ordered W0.5Mo0.5SeTe (space group P-6m2); PBEsol+D3(BJ); m_e* 0.69 m_e
PbZrO3 (space group Amm2), under biaxial strain of -1% in the (001) plane; DFT (PBE); m_e* 0.36 m_e
ZrPtS4 (space group C2/m), +1.6% uniaxial strain along [001]; rVV10; m_e* 0.39 m_e
MgCd2PbO4 (space group Amm2); DFT-LDA; m_e* 0.71 m_e
LaCuZr2O6 (space group P4/mmm); DFT (PBEsol); m_e* 0.37 m_e
ordered Sn0.5Ge1.5SiN4 (space group Pm), shear strain of +4.5% between the [001] and [010] directions; DFT (r2SCAN); m_e* 0.30 m_e
TiSiO4 (space group I41md); DFT (PBE); m_e* 2.00 m_e
CrMoO6, ultrathin sheet, under an in-plane biaxial strain of -0.5%; LDA+U; m_e* 0.81 m_e
MgNb2O6 (space group Pbcn), shear strain of +1.5% between the [100] and [010] directions; DFT (PBEsol) (remark: doubtful); m_e* 3.31 m_e
Y2Sc2GaN5 (space group R3m), constrained to the Y2Sc2InN5 lattice; DFT (PBEsol); m_e* 0.29 m_e
B12PbGe (space group P4/mmm); DFT-LDA (remark: doubtful); m_e* 0.29 m_e
LuGa2AlO6 (space group R3); DFT-LDA; m_e* 0.32 m_e
CuBS2 (space group I-42d), under biaxial strain of +1.2% in the (001) plane; DFT-LDA; m_e* 0.43 m_e
Cs2PbCdBr6 (space group Pmm2); r2SCAN+rVV10 (remark: doubtful); m_e* 0.32 m_e
Li2SrMgAsPO8 (space group P3); DFT (PBEsol); m_e* 0.59 m_e
SnGe2N4 (space group Pm), [100] axis strained uniaxially by -1.5%; DFT (PBE); m_e* 0.18 m_e
rock-salt MgS (space group Fm-3m), +1% biaxial strain in the (001) plane; WC; m_e* 0.35 m_e
TaNbSe5 (space group Pmm2); DFT (r2SCAN); m_e* 0.93 m_e
ordered Hf0.25Zr0.75O2 (space group P-4m2), under biaxial strain of +1.5% in the (001) plane; DFT (PBE); m_e* 0.85 m_e
BaSrTiPbO6 (space group Pmm2), +0.8% biaxial strain in the (001) plane; DFT (PBE); m_e* 0.64 m_e
Al3PAs2 (space group Imm2); RPBE (remark: doubtful); m_e* 0.34 m_e
ordered InGa0.5Al0.5O3 (space group Cm), [010] axis strained uniaxially by +0.8%; DFT (PBE); m_e* 0.22 m_e
Sc2MgHfO6 (space group R-3), at 3 GPa; DFT (r2SCAN) (remark: doubtful); m_e* 1.43 m_e
BaSnO2 (space group R3m); DFT (PBE); m_e* 1.11 m_e